Formula  Symmetry  Case  Method  Remark  Result
barium indium selenide BaIn2Se4  Fddd, no. 70  K(Ba) center, Wyckoff site 8b, x = 0.12, y = 0.12, z = 0.62  r2SCAN+rVV10 with HSE06 band edges  further charges may be stable  emission width at 300 K (electron capture at charge 0) 0.39 eV
HfOS  P213, no. 198  V(O) center  r2SCAN with HSE06 band edges  further charges may be stable  emission width at 300 K (electron capture at charge +2) 0.42 eV